Calculated properties

Q: What does HSE06 give for a (110)-oriented monoclinic Ti₂Zr₂N₃ surface (space group No. 12) (9.0 Å film) (remark: doubtful: it includes the strain energy of another functional's geometry)?
A: The surface energy is 2.52 J/m².

Q: What does MS-B86bl give for neutral interstitial nitrogen in cubic Ni₃Sb (space group No. 223) (32-atom cell, Ni-rich) (remark: doubtful: it includes the strain energy of another functional's geometry)?
A: The formation energy is 2.02 eV.

Task: estimate the LDA result for tetragonal Al₂Zn₂Y (space group No. 139) (remark: doubtful: it includes the strain energy of another functional's geometry).
Answer: formation energy -0.45 eV per atom

Q: What does GAM give for a (112̄0)-oriented rhombohedral ordered Cd₀.₅Zn₀.₅S₀.₇₅Te₀.₂₅ surface (space group No. 160) (10.1 Å film)?
A: The electron affinity is 3.83 eV.